Computed values

CuYbSb [P6_3/mmc]
functional: r²SCAN+SOC
remark: doubtful
mean density of states in a window of roughly ±0.4 eV centred on EF: 3.512 states/eV per atom

ZrTi3Se8 [P2/m]
functional: DFT (LDA)
mean density of states in a window of roughly ±0.4 eV centred on EF: 0.358 states/eV per atom

ZrTiN [C2/m], neutral N interstitial, 36-atom cell
functional: DFT (r2SCAN)
mean density of states in a window of roughly ±0.4 eV centred on EF: 0.563 states/eV per atom

Zr9Hf3O4 [R32], neutral O vacancy (next to 3 Hf and 3 Zr), supercell of 32 atoms
functional: N12
mean density of states in a window of roughly ±0.4 eV centred on EF: 0.683 states/eV per atom

AgMgCa4 [P4/mmm]
functional: hybrid DFT (HSE06)
mean density of states in a window of roughly ±0.4 eV centred on EF: 0.736 states/eV per atom

ScHf2La6 [Immm]
functional: DFT (r2SCAN)
mean density of states in a window of roughly ±0.4 eV centred on EF: 1.413 states/eV per atom
ΔH_mix relative to La2Sc (Immm) and La2Hf (Immm): -2.518 meV per atom

rutile RuO2, Si substituting for O, site fraction 1/16
functional: hybrid DFT (HSE06)
mean density of states in a window of roughly ±0.4 eV centred on EF: 0.365 states/eV per atom

Mo3TiC2N2 [P-6m2], neutral Mo vacancy (next to 6 N), supercell of 32 atoms
functional: DFT (r2SCAN)
mean density of states in a window of roughly ±0.4 eV centred on EF: 0.621 states/eV per atom

Ag3GeS4 [Pmn2_1], neutral Ge vacancy, supercell of 32 atoms
functional: DFT (LDA)
mean density of states in a window of roughly ±0.4 eV centred on EF: 0.459 states/eV per atom

SnZrHf [P31m], Nb substituting for Hf, site fraction 1/9
functional: DFT-PBEsol
mean density of states in a window of roughly ±0.4 eV centred on EF: 0.570 states/eV per atom

Y2Ta2C3 [P-1]
functional: HSE03
mean density of states in a window of roughly ±0.4 eV centred on EF: 0.344 states/eV per atom

BiTi [P2_13]
functional: MS2
mean density of states in a window of roughly ±0.4 eV centred on EF: 0.673 states/eV per atom